formula & space group & system & functional & computed lowest direct bandgap [eV] \\
\hline
ilmenite-type lithium metaarsenate & R-3, no. 148 & (0001) in-plane biaxial strain of +0.8% & HSE06@PBE & 5.444 \\
PbSiS3 & R3c & - & WC & 1.320 \\